DFT results

β-Si3N4(0001) terminated with 6.0 NH2 and 6.0 NH groups per nm², reaction N-H* + N-Al(NH2)2* → (N)2Al(NH2)* + NH3 (condensation; following N-H* + AlMe3 → N-AlMe2* + CH4 and then N-AlMe2* + NH3 → N-AlMe(NH2)* + CH4 and then N-AlMe(NH2)* + NH3 → N-Al(NH2)2* + CH4; the grafted Al is bonded to one N and two NH2 of the surface), 1.50 nm² supercell
functional: r²SCAN+rVV10
remark: not checked against measurements; the path ends above the lowest product, and the step's own rise may be far lower
overall energy barrier including desorption (largest rise from any state to a subsequent one): 1.32 eV

monoclinic HfO2(-111) ALD starting surface with 2.3 terminal hydroxyls and 2.3 bridging hydroxyls (OH) per nm², reaction O-H* + Fe(iPr-amd)2 → O-Fe(iPr-amd)* + HiPr-amd (first ligand exchange; iPr-amd = N,N'-diisopropylacetamidinato), 1.31 nm² surface cell
functional: RPBE//r²SCAN+rVV10
remark: r2SCAN+rVV10 missed its lab check on barriers; crowded by its periodic images
Ea (relative to the adsorbed state): 0.49 eV
relative energy of the transition state (zero = separated reactants): 2.36 eV
Eb,rev referenced to the adsorbed products: 0.92 eV

*CH3CH2CH2CH → *CH3CH2CH2C + *H on Ni2Al3(10-11) (Al-terminated)
functional: r²SCAN+rVV10//rev-vdW-DF2
remark: the same calculation in rev-vdW-DF2 missed its lab check
activation energy from the adsorbed reactant: 1.27 eV

rhombohedral Bi2Te3 [R-3m], W on Bi's site
functional: r²SCAN+rVV10 with HSE06 band edges
remark: this method missed its lab check
lowest thermodynamically stable charge state: 0.00 e